Computed values

HSE06+D3 run on PF3 [Ama2], at 8 GPa finished: a = 7.017 Å, lattice parameter b = 7.599 Å, lattice parameter c = 3.732 Å, mass per unit volume = 2.936 g/cc, mean nearest-neighbour distance = 1.575 Å, shortest P nearest-neighbour distance = 1.573 Å
HSE06 run on NiAg2Mn2O6 [R3] finished: a = 5.011 Å, lattice parameter c = 17.49 Å, mass per unit volume = 6.293 g/cc, mean nearest-neighbour distance = 2.029 Å, shortest O nearest-neighbour distance = 1.897 Å, maximum distance from O to its first-shell neighbors = 2.053 Å
r2SCAN run on Ag2SiS3 [P2_1/c], +3% uniaxial strain along [010] finished: a = 6.554 Å, lattice parameter b = 6.848 Å, lattice parameter c = 13.10 Å, mass per unit volume = 4.361 g/cc, mean nearest-neighbour distance = 2.260 Å, shortest Si nearest-neighbour distance = 2.094 Å; vs expt.: unstrained Ag2SiS3 (monoclinic, P21/c): density = 4.3988 g/cm³ (calculated from X-ray cell)
r2SCAN run on Ni2In-type BaF2, at 4 GPa finished: a = 4.356 Å, lattice parameter c = 5.775 Å, mass per unit volume = 6.135 g/cc, mean nearest-neighbour distance = 2.639 Å, shortest Ba nearest-neighbour distance = 2.515 Å, maximum distance from Ba to its first-shell neighbors = 2.515 Å; vs expt.: BaF2 (phase not stated) at ambient pressure: density = 4.89 g/cm³ (cubic)